cubic intermetallic TiRuAl2 (space group F-43m) | PBEsol | lowest optical phonon at the zone centre (negative if imaginary) 189.1 cm⁻¹ | mean lattice thermal conductivity at 300 K 13.26 W/(m K) | mean lattice thermal conductivity at 300 K with a single isotope of each element 13.59 W/(m K)
tetragonal intermetallic In2Sc2Zr (space group I4/mmm) | TM | energy of formation -0.17 eV/atom
orthorhombic intermetallic WNbFe (space group Imma) | LAK | net moment 0.71 μB/atom
trigonal NiS2 (nickel sulfide) (space group P-3m1) | r2SCAN+D3(BJ) | density 4.384 g/cm³ | mean distance to the nearest neighbour 2.250 Å | lattice constant a 3.345 Å | mean distance from the S site to its 3 nearest neighbours 2.250 Å; vs experimental value: NiS2 (vaesite, Pa-3): density = 4.46 g/cm³ (Ni-saturated phase, X-ray lattice data)
trigonal Cd2ZnTe3 (cadmium zinc telluride) (space group P3m1), +1% biaxial strain in the (0001) plane, other dimensions held | B3LYP | calculated smallest direct gap 1.672 eV
rhombohedral ordered BeMgSe0.5Te1.5 (space group R3m) | PBEsol | calculated smallest direct gap 2.049 eV
Zr3Ru3Ir3AlIn2 (space group Imm2) | r2SCAN | energy of formation -0.77 eV/atom
trigonal Ga3PBi2 (space group P3m1) | PET-OMAD-S (machine-learned potential) (remark: without LO-TO splitting) | top optical phonon 321 cm-1
CuAgB2S2Se2 (space group C2) | r2SCAN | hole mass (harmonic mean over directions) 0.811 m_e | highest zone-centre vibration of the computed cell 640.6 cm⁻¹ | energy of mixing from CuBSSe and AgBSSe in the I212121 structure 31.50 meV/atom
trigonal CMo2 (space group P-3m1), -1.5% biaxial strain in the (10-10) plane | PET-OMAD-S (machine-learned potential) | energy relative to the unstrained cell 8.437 meV/atom | mean in-plane stress, positive in tension -7.630 GPa
cubic ordered NaTa0.75Nb0.25O3 (space group Im-3m) | SevenNet-0 (machine-learned potential) | volume 12.7 Å³/atom
monoclinic ZnSr2PAs (space group P21/m) | r2SCAN+D3(BJ) (remark: doubtful) | mean electronic relative permittivity 8.517 | long-wavelength refractive index (mean over directions) 2.918